Calculated properties

an O dangling bond (backed by one Al) with F in place of the O near the interface of amorphous Al2O3 on monolayer WSe2, 1.0 Å into the amorphous Al2O3 from interface 2 by HISS (remark: one site in one model; shallow levels aren't counted) → thermodynamically stable charge state over the entire 1L-WSe<sub>2</sub> band gap 0.00 e